[r²SCAN+rVV10] CuIrTe4 (space group P2/m), (10-2) surface: γ_surf = 0.5 J m⁻²
[r²SCAN] Cu1 Ni12 V1 Zn2 (space group P4/mmm, no. 123): largest local moment = 0.55 Bohr magnetons, magnetization = 0.28 T, magnitude of the spin polarization at the Fermi level = 68 %
[r²SCAN+rVV10] F6 Ga1 Y1 (space group R-3, no. 148), (11-20) surface plane: γ_surf = 0.9 J m⁻²
[r²SCAN+U] Ir2 Ni37 O40 (space group P-1, no. 2): V/N = 9 A^3/atom